Calculated properties

## CaAu2O4 (space group I41/a)
r2SCAN results
e-ph coupling parameter for 0.05 excess electrons per atom using the r²SCAN functional: 0.484
Allen-Dynes logarithmic average frequency ωln for n-type doping of 0.05 carriers per atom, calculated with r2SCAN: 22.7 meV
r2SCAN-based critical temperature for superconductivity in anisotropic theory under n-type doping of 0.05 electrons per atom: 3.6 K
SC transition temperature (r2SCAN, electron-doped, 0.05 e⁻/atom): 2.3 K

## LaCuOS (space group P4/nmm)
r2SCAN results
remark: the doped crystal may be unstable
e-ph coupling parameter for 0.05 excess electrons per atom using the r²SCAN functional: 0.91
Allen-Dynes logarithmic average frequency ωln for n-type doping of 0.05 carriers per atom, calculated with r2SCAN: 9.5 meV
r2SCAN-based critical temperature for superconductivity in anisotropic theory under n-type doping of 0.05 electrons per atom: 6.9 K
SC transition temperature (r2SCAN, electron-doped, 0.05 e⁻/atom): 6.3 K

## SbSiTe₃ (space group R-3)
r2SCAN results
e-ph coupling parameter for 0.05 excess electrons per atom using the r²SCAN functional: 1.59
Allen-Dynes logarithmic average frequency ωln for n-type doping of 0.05 carriers per atom, calculated with r2SCAN: 6.1 meV
r2SCAN-based critical temperature for superconductivity in anisotropic theory under n-type doping of 0.05 electrons per atom: 10.1 K
SC transition temperature (r2SCAN, electron-doped, 0.05 e⁻/atom): 9.9 K

## ordered W₀.₇₅Mo₀.₂₅S₂ (space group P-6m2)
r2SCAN results
e-ph coupling parameter for 0.05 excess electrons per atom using the r²SCAN functional: 0.81
Allen-Dynes logarithmic average frequency ωln for n-type doping of 0.05 carriers per atom, calculated with r2SCAN: 15.4 meV
r2SCAN-based critical temperature for superconductivity in anisotropic theory under n-type doping of 0.05 electrons per atom: 8.3 K
SC transition temperature (r2SCAN, electron-doped, 0.05 e⁻/atom): 8.4 K

## Ag₂ZnO₄ (space group I4₁/amd)
r2SCAN results
e-ph coupling parameter for 0.05 excess electrons per atom using the r²SCAN functional: 0.435
Allen-Dynes logarithmic average frequency ωln for n-type doping of 0.05 carriers per atom, calculated with r2SCAN: 20.8 meV
r2SCAN-based critical temperature for superconductivity in anisotropic theory under n-type doping of 0.05 electrons per atom: 2.6 K
SC transition temperature (r2SCAN, electron-doped, 0.05 e⁻/atom): 1.3 K

## LuBiTe₃ (space group R3m)
r2SCAN results
e-ph coupling parameter for 0.05 excess electrons per atom using the r²SCAN functional: 0.81
Allen-Dynes logarithmic average frequency ωln for n-type doping of 0.05 carriers per atom, calculated with r2SCAN: 7.0 meV
r2SCAN-based critical temperature for superconductivity in anisotropic theory under n-type doping of 0.05 electrons per atom: 4.3 K
SC transition temperature (r2SCAN, electron-doped, 0.05 e⁻/atom): 3.7 K

## Bi₄GeTe₇ (space group P-3m1)
r2SCAN results
remark: the doped crystal may be unstable
e-ph coupling parameter for 0.05 excess electrons per atom using the r²SCAN functional: 0.62
Allen-Dynes logarithmic average frequency ωln for n-type doping of 0.05 carriers per atom, calculated with r2SCAN: 6.7 meV
r2SCAN-based critical temperature for superconductivity in anisotropic theory under n-type doping of 0.05 electrons per atom: 2.2 K
SC transition temperature (r2SCAN, electron-doped, 0.05 e⁻/atom): 1.8 K

## GaAlTe₃ (space group Cc)
r2SCAN results
e-ph coupling parameter for 0.05 excess electrons per atom using the r²SCAN functional: 1.066
Allen-Dynes logarithmic average frequency ωln for n-type doping of 0.05 carriers per atom, calculated with r2SCAN: 6.7 meV
r2SCAN-based critical temperature for superconductivity in anisotropic theory under n-type doping of 0.05 electrons per atom: 6.2 K
SC transition temperature (r2SCAN, electron-doped, 0.05 e⁻/atom): 6.0 K

## GaGeTe (space group R-3m)
r2SCAN results
e-ph coupling parameter for 0.05 excess electrons per atom using the r²SCAN functional: 0.34
Allen-Dynes logarithmic average frequency ωln for n-type doping of 0.05 carriers per atom, calculated with r2SCAN: 9.3 meV
r2SCAN-based critical temperature for superconductivity in anisotropic theory under n-type doping of 0.05 electrons per atom: 0.2 K
SC transition temperature (r2SCAN, electron-doped, 0.05 e⁻/atom): 0.1 K

## NdAgOS (space group P4/nmm)
r2SCAN results
remark: the doped crystal may be unstable
e-ph coupling parameter for 0.05 excess electrons per atom using the r²SCAN functional: 0.78
Allen-Dynes logarithmic average frequency ωln for n-type doping of 0.05 carriers per atom, calculated with r2SCAN: 9.4 meV
r2SCAN-based critical temperature for superconductivity in anisotropic theory under n-type doping of 0.05 electrons per atom: 5.0 K
SC transition temperature (r2SCAN, electron-doped, 0.05 e⁻/atom): 4.7 K

## CaAg₂O₄ (space group I4₁/a)
r2SCAN results
e-ph coupling parameter for 0.05 excess electrons per atom using the r²SCAN functional: 0.255
Allen-Dynes logarithmic average frequency ωln for n-type doping of 0.05 carriers per atom, calculated with r2SCAN: 28.9 meV
r2SCAN-based critical temperature for superconductivity in anisotropic theory under n-type doping of 0.05 electrons per atom: 0.0 K
SC transition temperature (r2SCAN, electron-doped, 0.05 e⁻/atom): 0.0 K

## orthorhombic CaSnO₃
r2SCAN results
e-ph coupling parameter for 0.05 excess electrons per atom using the r²SCAN functional: 0.449
Allen-Dynes logarithmic average frequency ωln for n-type doping of 0.05 carriers per atom, calculated with r2SCAN: 36.0 meV
r2SCAN-based critical temperature for superconductivity in anisotropic theory under n-type doping of 0.05 electrons per atom: 2.7 K
SC transition temperature (r2SCAN, electron-doped, 0.05 e⁻/atom): 2.7 K